Computed values

crystal	space group	method	theoretical band-gap energy [eV]
Fe2CoAl2Ga2	Fmmm	HSE06	0.00